MoVS2Se2 (P-6m2) by SCAN => density of electronic states g(E) within roughly 0.2 eV on either side of the Fermi level 0.286 states/eV per atom, spin polarisation of the electronic states near the Fermi level -36.85 %, largest local spin magnetic moment μ_spin 1.033 Bohr magnetons
Fe5Al3 (Cmmm), -0.75% uniaxial strain along [001] by DFT (r2SCAN) (remark: doubtful: it relaxed to a cell whose proportions differ from the given one's by over 8%) => volume 12 Å3/atom
CoMnNi2 (Pmmm) by DFT (PBEsol) => cell length a 2.462 angstrom, b 3.503 angstrom, lattice constant c 4.940 angstrom, mass per unit volume 9.012 g/cm3, avg. NN distance r_NN 2.439 angstrom, shortest Ni–neighbor distance in the first coordination shell 2.417 angstrom
BaO8Pd4 (R-3m) by DFT (PBEsol) => volume 16 Å3/atom
pyrochlore Bi2Ir2O7 by LAK => volume 13 Å3/atom
AlC2Nb2Ti (P63/mmc) by MACE-MPA-0 (machine-learned potential) (remark: without LO-TO splitting) => top zone-centre optical mode 652 cm⁻¹
Re3Se2Te4 (P-6m2) by HSEsol => largest local spin magnetic moment μ_spin 1.084 Bohr magnetons
Ag2Cu3Ru4 (Imm2) by DFT (r2SCAN) => density of electronic states g(E) within roughly 0.2 eV on either side of the Fermi level 0.910 states/eV per atom
Br2OS (P21/c), at 1 GPa by rev-vdW-DF2 => volume 24 Å3/atom
AgGe2Ti (P4/nmm), on the lattice of HfAgGe2 by HSE03 => density of electronic states g(E) within roughly 0.2 eV on either side of the Fermi level 0.492 states/eV per atom
MgO3Ti (Cmcm) by TPSS (remark: doubtful: it includes the strain energy of another functional's geometry) => enthalpy of formation -2.9 eV per atom; vs measured: MgO3Ti (geikelite, R-3): formation enthalpy = -1572.8 kJ/mol (298.15 K)
C4GeNb2Ti (P3m1), on the lattice of Nb2TiSiC4 by DFT (PBEsol) => density of electronic states g(E) within roughly 0.2 eV on either side of the Fermi level 0.419 states/eV per atom
Ga2AlB2As5 (Cm) by DFT (PBEsol) (remark: doubtful: the gap is so narrow that the bands may be inverted) => effective mass of electrons 0.34 m0
Rb2TeO4 (I4/mmm) by SevenNet-0 (machine-learned potential) => C44 19.25 GPa, ν (Hill average) 0.187, polycrystalline P-wave velocity 4.091 km s⁻¹, speed of sound (shear waves, polycrystal) 2.539 km s⁻¹, Debye temperature derived from elastic moduli 322.9 K
CSi5Sn4 (R3m) by optPBE-vdW (remark: doubtful: it includes the strain energy of another functional's geometry) => enthalpy of formation 0.4 eV per atom
FeV6W (Amm2), -0.5% biaxial strain in the (001) plane by SG4 => density of electronic states g(E) within roughly 0.2 eV on either side of the Fermi level 1.112 states/eV per atom